At the r2SCAN on r2SCAN+rVV10 geometries level, a vacancy of O at the 180° domain wall on (110) in polar orthorhombic (Pca21) Hf0.5Zr0.5O2 (with the tetragonal pattern reversed and the polar layers in register, cations ordered in planes that alternate along c, charge 0, defect at (0.25, 0.75, 0.25) of the non-polar parent's cell, 3-fold O site, one defect per 74 Å² of wall, wall moving with oxygen crossing the cation plane) (remark: not checked against measurements; depends on the cell's width) shows a domain-wall step barrier through the defect, easier direction of 0.229 eV, a migration barrier for the domain-wall step through the defect, harder direction of 0.481 eV, an overall activation energy for the domain wall to cross the defect, easier direction of 0.566 eV, an overall energy barrier for the domain wall to pass the defect, harder direction of 0.579 eV and an activation energy for motion of an equal area of pristine domain wall of 0.262 eV. At the r2SCAN on r2SCAN+rVV10 geometries level, F replacing O at the 180° (100) DW in tetragonal-phase PbTiO3 (with a and b clamped to SrTiO3, charge +1, defect at (0.5, 0.5, 0) of the non-polar parent's cell, one defect per 65 Å² of wall, wall moving held flat) (remark: not checked against measurements; uncorrected for its images' field, which can attract the wall) shows a domain-wall step barrier through the defect, easier direction of 0.167 eV, a migration barrier for the domain-wall step through the defect, harder direction of 0.168 eV, an overall activation energy for the domain wall to cross the defect, easier direction of 0.494 eV and an overall energy barrier for the domain wall to pass the defect, harder direction of 0.495 eV. According to HSE06 on r2SCAN+rVV10 geometries, As dopant on the N sublattice at the (10-10)-plane 180° domain wall in wurtzite AlN (the zigzag inversion boundary IDB*, charge 0, one defect per 185 Å² of wall, wall moving held flat) (remark: not checked against measurements) has a domain-wall step barrier through the defect, easier direction of 5.833 eV, a migration barrier for the domain-wall step through the defect, harder direction of 5.897 eV, an overall activation energy for the domain wall to cross the defect, easier direction of 5.997 eV, an overall energy barrier for the domain wall to pass the defect, harder direction of 6.045 eV and an activation energy for motion of an equal area of pristine domain wall of 5.947 eV. According to HSE06 on r2SCAN+rVV10 geometries, Lu in place of Al at the 180° domain wall on (21-30) in wurtzite AlN (an IDB* with a kink every 2½ cells, whose step moves those kinks, charge 0, one defect per 82 Å² of wall) (remark: not checked against measurements) has a domain-wall step barrier through the defect, easier direction of 0.813 eV, a migration barrier for the domain-wall step through the defect, harder direction of 0.838 eV, an overall activation energy for the domain wall to cross the defect, easier direction of 1.130 eV, an overall energy barrier for the domain wall to pass the defect, harder direction of 1.149 eV and an activation energy for motion of an equal area of pristine domain wall of 1.011 eV. According to r2SCAN+rVV10, a vacancy of Al at the 180° domain wall on (11-20) in wurtzite AlN (the armchair inversion boundary, charge -3, one defect per 107 Å² of wall, wall moving held flat) (remark: not checked against measurements; uncorrected for its images' field, which can attract the wall) has a domain-wall step barrier through the defect, easier direction of 1.259 eV, a migration barrier for the domain-wall step through the defect, harder direction of 1.259 eV, an overall activation energy for the domain wall to cross the defect, easier direction of 2.471 eV and an overall energy barrier for the domain wall to pass the defect, harder direction of 2.472 eV. At the r2SCAN+rVV10 level, O dopant on the N sublattice at the (11-20)-plane 180° domain wall in wurtzite AlN (the armchair inversion boundary, charge +1, one defect per 107 Å² of wall, wall moving held flat) (remark: not checked against measurements; uncorrected for its images' field, which can attract the wall) shows a domain-wall step barrier through the defect, easier direction of 1.970 eV, a migration barrier for the domain-wall step through the defect, harder direction of 1.970 eV, an overall activation energy for the domain wall to cross the defect, easier direction of 2.151 eV and an overall energy barrier for the domain wall to pass the defect, harder direction of 2.151 eV. According to r2SCAN+rVV10, a vacancy of O at the 180° domain wall on (100) in tetragonal BaTiO3 (with a and b clamped to SrTiO3, charge +2, defect at (0.5, 0, 0.5) of the non-polar parent's cell, one defect per 65 Å² of wall, wall moving held flat) (remark: not checked against measurements; uncorrected for its images' field, which can attract the wall) has a domain-wall step barrier through the defect, easier direction of 0.285 eV, a migration barrier for the domain-wall step through the defect, harder direction of 0.285 eV, an overall activation energy for the domain wall to cross the defect, easier direction of 0.299 eV and an overall energy barrier for the domain wall to pass the defect, harder direction of 0.299 eV. According to r2SCAN on r2SCAN+rVV10 geometries, a vacancy of O at the 180° domain wall on (110) in polar orthorhombic (Pca21) HfO2 (with the tetragonal pattern reversed and the polar layers in register, charge +2, defect at (0.25, 0.75, 0.25) of the non-polar parent's cell, 3-fold O site, one defect per 73 Å² of wall, wall moving with oxygen crossing the cation plane) (remark: not checked against measurements; depends on the cell's width; uncorrected for its images' field, which can attract the wall) has a domain-wall step barrier through the defect, easier direction of 0.263 eV, a migration barrier for the domain-wall step through the defect, harder direction of 1.287 eV, an overall activation energy for the domain wall to cross the defect, easier direction of 1.246 eV and an overall energy barrier for the domain wall to pass the defect, harder direction of 1.287 eV. At the r2SCAN+rVV10 level, Sc dopant on the Hf site at the 180° (100) domain wall in orthorhombic Pca2_1 HfO2 (with the tetragonal pattern kept and the polar layers in register, charge -1, defect at (0, 0, 0) of the non-polar parent's cell, one defect per 51 Å² of wall, wall moving with oxygen staying in its cation tetrahedron) (remark: not checked against measurements; the fixed cell favours places midway through a step; depends on the cell's width; uncorrected for its images' field, which can attract the wall) shows a domain-wall step barrier through the defect, easier direction of 0.306 eV, a migration barrier for the domain-wall step through the defect, harder direction of 0.309 eV, an overall activation energy for the domain wall to cross the defect, easier direction of 0.326 eV and an overall energy barrier for the domain wall to pass the defect, harder direction of 0.327 eV. According to r2SCAN on r2SCAN+rVV10 geometries, N dopant on the O site at the 180° (100) domain wall in orthorhombic Pca2_1 ZrO2 (with the tetragonal pattern kept and the polar layers in register, charge -1, defect at (0.25, 0.75, 0.25) of the non-polar parent's cell, 3-fold O site, one defect per 51 Å² of wall, wall moving with oxygen staying in its cation tetrahedron) (remark: not checked against measurements; the fixed cell favours places midway through a step; depends on the cell's width; uncorrected for its images' field, which can attract the wall) has a domain-wall step barrier through the defect, easier direction of 0.080 eV, a migration barrier for the domain-wall step through the defect, harder direction of 0.195 eV, an overall activation energy for the domain wall to cross the defect, easier direction of 0.275 eV and an overall energy barrier for the domain wall to pass the defect, harder direction of 0.277 eV. According to HSE06 on r2SCAN+rVV10 geometries, an Sr_Hf–V_O pair at the 180° domain wall lying in the (010) plane of the polar o-phase (Pca2₁) of HfO2 (with the tetragonal pattern reversed and the polar layers in register, which is locally Pbca, charge 0, defect at (0, 0, 0) and (0.25, -0.25, -0.25) of the non-polar parent's cell, 3-fold O site, one defect per 53 Å² of wall, wall moving with oxygen crossing the cation plane) (remark: not checked against measurements; the defect partly reverses its neighbours; the defect changes its form as the wall passes; a layer can be half reversed, so the wall's places are only nominal; the defect's form is only metastable; a lower path may be missing; a lower form on the path isn't counted; a well on the path isn't counted) has a domain-wall step barrier through the defect, easier direction of 1.066 eV and a migration barrier for the domain-wall step through the defect, harder direction of 1.465 eV. According to HSE06 on r2SCAN+rVV10 geometries, Ge dopant on the Al sublattice at the (10-10)-plane 180° domain wall in wurtzite AlN (the zigzag inversion boundary IDB*, charge +1, one defect per 93 Å² of wall, wall moving held flat) (remark: not checked against measurements; uncorrected for its images' field, which can attract the wall) has a domain-wall step barrier through the defect, easier direction of 3.316 eV, a migration barrier for the domain-wall step through the defect, harder direction of 3.447 eV, an overall activation energy for the domain wall to cross the defect, easier direction of 3.429 eV and an overall energy barrier for the domain wall to pass the defect, harder direction of 3.447 eV. According to HSE06 on r2SCAN+rVV10 geometries, V_O at the 180° (010) domain wall in orthorhombic Pca2_1 ZrO2 (with the tetragonal pattern kept and the polar layers in register, charge 0, defect at (0.25, 0.75, 0.25) of the non-polar parent's cell, 3-fold O site, one defect per 54 Å² of wall, wall moving with oxygen staying in its cation tetrahedron) (remark: not checked against measurements) has a domain-wall step barrier through the defect, easier direction of 0.021 eV, a migration barrier for the domain-wall step through the defect, harder direction of 0.144 eV, an overall activation energy for the domain wall to cross the defect, easier direction of 0.231 eV, an overall energy barrier for the domain wall to pass the defect, harder direction of 0.232 eV and an activation energy for motion of an equal area of pristine domain wall of 0.041 eV. At the HSE06 on r2SCAN+rVV10 geometries level, N dopant on the O site at the 180° (100) domain wall in orthorhombic Pca2_1 HfO2 (with the tetragonal pattern reversed and the polar layers in register, charge -1, defect at (0.25, 0.25, 0.25) of the non-polar parent's cell, 4-fold O site, one defect per 51 Å² of wall, wall moving with oxygen crossing the cation plane) (remark: not checked against measurements; uncorrected for its images' field, which can attract the wall) shows a domain-wall step barrier through the defect, easier direction of 0.054 eV, a migration barrier for the domain-wall step through the defect, harder direction of 0.189 eV, an overall activation energy for the domain wall to cross the defect, easier direction of 0.256 eV and an overall energy barrier for the domain wall to pass the defect, harder direction of 0.258 eV. According to PBEsol on r2SCAN+rVV10 geometries, Sc_Al–O_N pair at the 180° (10-10) domain wall in wurtzite AlN (the zigzag inversion boundary IDB*, charge +1, defect at (0.333, 0.667, 0) and (0.667, 0.333, 0) of the non-polar parent's cell, one defect per 93 Å² of wall, wall moving held flat) (remark: not checked against measurements; uncorrected for its images' field, which can attract the wall) has a domain-wall step barrier through the defect, easier direction of 2.307 eV, a migration barrier for the domain-wall step through the defect, harder direction of 2.322 eV, an overall activation energy for the domain wall to cross the defect, easier direction of 2.982 eV and an overall energy barrier for the domain wall to pass the defect, harder direction of 3.040 eV. At the HSE06 on r2SCAN+rVV10 geometries level, O-bound H⁺ at the 180° DW on (010) in o-HfO2 (Pca2_1) (with the tetragonal pattern reversed and the polar layers in register, which is locally Pbca, charge +1, defect at (0.25, 0.75, 0.25) of the non-polar parent's cell, 3-fold O site, one defect per 53 Å² of wall, wall moving with oxygen staying in its cation tetrahedron) (remark: not checked against measurements; a lower path may be missing; uncorrected for its images' field, which can attract the wall) shows a domain-wall step barrier through the defect, easier direction of 2.383 eV, a migration barrier for the domain-wall step through the defect, harder direction of 2.433 eV, an overall activation energy for the domain wall to cross the defect, easier direction of 2.417 eV and an overall energy barrier for the domain wall to pass the defect, harder direction of 2.433 eV. According to r2SCAN+rVV10, Nb dopant on the Ga sublattice at the (10-10)-plane 180° domain wall in wurtzite GaN (the zigzag inversion boundary IDB*, charge +2, one defect per 99 Å² of wall, wall moving held flat) (remark: not checked against measurements; uncorrected for its images' field, which can attract the wall) has a domain-wall step barrier through the defect, easier direction of 2.725 eV, a migration barrier for the domain-wall step through the defect, harder direction of 2.919 eV, an overall activation energy for the domain wall to cross the defect, easier direction of 3.642 eV and an overall energy barrier for the domain wall to pass the defect, harder direction of 3.703 eV. At the HSE06 on r2SCAN+rVV10 geometries level, C dopant on the N sublattice at the (10-10)-plane 180° domain wall in wurtzite AlN (the zigzag inversion boundary IDB*, at +2% biaxial strain across the polar axis, charge -1, one defect per 93 Å² of wall, wall moving held flat) (remark: not checked against measurements; uncorrected for its images' field, which can attract the wall) shows a domain-wall step barrier through the defect, easier direction of 2.351 eV, a migration barrier for the domain-wall step through the defect, harder direction of 2.392 eV, an overall activation energy for the domain wall to cross the defect, easier direction of 2.541 eV and an overall energy barrier for the domain wall to pass the defect, harder direction of 2.563 eV. According to HSE06 on r2SCAN+rVV10 geometries, N dopant on the O site at the 180° (100) domain wall in orthorhombic Pca2_1 Hf0.5Zr0.5O2 (with the tetragonal pattern reversed and the polar layers in register, cations ordered in planes that alternate along c, charge -1, defect at (0.25, 0.25, 0.25) of the non-polar parent's cell, 4-fold O site, one defect per 51 Å² of wall, wall moving with oxygen crossing the cation plane) (remark: not checked against measurements; a lower state, in which the wall leaves or distant rows reverse, isn't counted; uncorrected for its images' field, which can attract the wall) has a domain-wall step barrier through the defect, easier direction of 0.035 eV and a migration barrier for the domain-wall step through the defect, harder direction of 0.177 eV. According to r2SCAN on r2SCAN+rVV10 geometries, a proton bound to O at the 180° domain wall on (11-20) in R3c LiTaO3 (the Y wall, charge +1, defect at (0.625, 0.875, 0.25) of the non-polar parent's rhombohedral cell, one defect per 81 Å² of wall) (remark: not checked against measurements; the defect changes its form as the wall passes; uncorrected for its images' field, which can attract the wall) has a domain-wall step barrier through the defect, easier direction of 0.082 eV, a migration barrier for the domain-wall step through the defect, harder direction of 0.123 eV, an overall activation energy for the domain wall to cross the defect, easier direction of 0.524 eV and an overall energy barrier for the domain wall to pass the defect, harder direction of 0.575 eV. At the r2SCAN on r2SCAN+rVV10 geometries level, La in place of Hf at the 180° domain wall on (010) in polar orthorhombic (Pca21) Hf0.5Zr0.5O2 (with the tetragonal pattern reversed and the polar layers in register, which is locally Pbca, cations ordered in planes that alternate along c, at +1% biaxial strain across the polar axis, charge -1, defect at (0, 0, 0) of the non-polar parent's cell, one defect per 53 Å² of wall, wall moving with oxygen crossing the cation plane) (remark: not checked against measurements; uncorrected for its images' field, which can attract the wall) shows a domain-wall step barrier through the defect, easier direction of 0.841 eV, a migration barrier for the domain-wall step through the defect, harder direction of 0.908 eV, an overall activation energy for the domain wall to cross the defect, easier direction of 0.912 eV and an overall energy barrier for the domain wall to pass the defect, harder direction of 0.989 eV. According to r2SCAN on r2SCAN+rVV10 geometries, Hf dopant on the Zr site at the 180° (010) domain wall in orthorhombic Pca2_1 ZrO2 (with the tetragonal pattern reversed and the polar layers in register, which is locally Pbca, charge 0, defect at (0, 0, 0) of the non-polar parent's cell, one defect per 54 Å² of wall, wall moving with oxygen crossing the cation plane) (remark: not checked against measurements) has a domain-wall step barrier through the defect, easier direction of 0.733 eV, a migration barrier for the domain-wall step through the defect, harder direction of 0.739 eV, an overall activation energy for the domain wall to cross the defect, easier direction of 0.735 eV, an overall energy barrier for the domain wall to pass the defect, harder direction of 0.739 eV and an activation energy for motion of an equal area of pristine domain wall of 0.688 eV. At the LDA on r2SCAN+rVV10 geometries level, Sn in place of Al at the 180° domain wall on (10-10) in wurtzite AlN (the zigzag inversion boundary IDB*, charge +1, one defect per 93 Å² of wall, wall moving held flat) (remark: not checked against measurements; uncorrected for its images' field, which can attract the wall) shows a domain-wall step barrier through the defect, easier direction of 2.876 eV, a migration barrier for the domain-wall step through the defect, harder direction of 2.948 eV, an overall activation energy for the domain wall to cross the defect, easier direction of 3.079 eV and an overall energy barrier for the domain wall to pass the defect, harder direction of 3.093 eV. At the PBEsol on r2SCAN+rVV10 geometries level, Si dopant on the Hf site at the 180° (010) domain wall in orthorhombic Pca2_1 HfO2 (with the tetragonal pattern reversed and the polar layers in register, which is locally Pbca, charge 0, defect at (0, 0, 0) of the non-polar parent's cell, one defect per 53 Å² of wall, wall moving with oxygen crossing the cation plane) (remark: not checked against measurements) shows a domain-wall step barrier through the defect, easier direction of 0.413 eV, a migration barrier for the domain-wall step through the defect, harder direction of 0.793 eV, an overall activation energy for the domain wall to cross the defect, easier direction of 1.151 eV, an overall energy barrier for the domain wall to pass the defect, harder direction of 1.161 eV and an activation energy for motion of an equal area of pristine domain wall of 0.806 eV.